## Hf0.5Zr0.5O2 with the antipolar Pbca structure, clamped to the polar phase's (111) plane at +1% biaxial strain, in its own lowest orientation, one quasi-random Hf16Zr16O64 cell
r2SCAN+rVV10 results
remark: not checked against measurements
shortest pseudocubic lattice parameter: 5.044 Å
intermediate pseudocubic lattice parameter: 5.084 Å
largest pseudocubic lattice parameter: 5.264 Å